In2B2PAs3 (space group Cm), neutral As-on-B antisite (site 1 of 2), 32-atom cell, from the pure elements by vdW-DF3-opt1 (remark: doubtful: it includes the strain energy of another functional's geometry) => defect formation energy 0.22 eV
As7 Ga1 In7 Sb1 (space group #8), neutral native gallium interstitial (Ga_i), pure-element reservoirs, 32-atom supercell by r²SCAN => defect formation energy 2.31 eV
Cr1 Nb5 (space group #65), neutral interstitial hydrogen (H_i), Cr-rich case, periodic cell with 24 atoms by HSE (remark: doubtful: it includes the strain energy of another functional's geometry) => defect formation energy -0.62 eV
NbSi7C8 (space group P-4m2), neutral Si vacancy (site 3 of 3), 64-atom cell, from the pure elements by MACE-MPA-0 (machine-learned potential) => defect formation energy 5.71 eV
Cu2ZnI4 (space group I-42m), neutral I-on-Cu antisite, 35-atom cell, from the pure elements by DFT-LDA => defect formation energy 0.49 eV
Fe7B3 (space group P63mc), neutral Fe vacancy (site 1 of 3), 40-atom cell, Fe-rich by r²SCAN => defect formation energy 2.85 eV
Al1 Ga1 N3 Sc1 (space group #36), neutral gallium antisite on the scandium site (GaSc), pure-element reservoirs, 24-atom supercell by optB86b-vdW (remark: doubtful: it includes the strain energy of another functional's geometry) => defect formation energy 2.58 eV
Ru1 Ta11 (space group #12), neutral interstitial oxygen (O_i), Ta-rich case, periodic cell with 24 atoms by MACE-MPA-0 (machine-learned potential) => defect formation energy -2.40 eV
As1 Ga1 In2 P2 (space group #119), neutral indium monovacancy (VIn), pure-element reservoirs, 30-atom supercell by r2SCAN+D3(BJ) => defect formation energy 3.92 eV
Cu1 Ga6 Sr1 (space group #123), neutral gallium monovacancy (VGa) (next to 5 Ga), pure-element reservoirs, 32-atom supercell by r²SCAN => defect formation energy 1.13 eV
Fe1 La2 Na1 O6 (space group #148), neutral lanthanum monovacancy (VLa), pure-element reservoirs, 30-atom supercell by HSE (remark: doubtful: it includes the strain energy of another functional's geometry) => defect formation energy 13.34 eV
Hf1 In1 Rh1 Ru1 (space group #216), neutral ruthenium antisite on the hafnium site (RuHf), pure-element reservoirs, 32-atom supercell by TM (remark: doubtful: it includes the strain energy of another functional's geometry) => defect formation energy 3.82 eV